Computed values

Q: What does r2SCAN+SOC give for Y3C2 (P-3m1)?
A: The average volume per atom is 21.3 Å^3/atom.

Q: What does MACE-MPA-0 (machine-learned potential) give for BaHBrCl (Pm) (-1% (001) biaxial strain)?
A: The average volume per atom is 27.9 Å^3/atom.

Task: estimate the r2SCAN result for ZnCd2F6 (P-3m1).
Answer: average volume per atom 11.4 Å^3/atom

Task: estimate the r2SCAN+rVV10 result for RuFeCaGe2 (I-4m2).
Answer: average volume per atom 17.2 Å^3/atom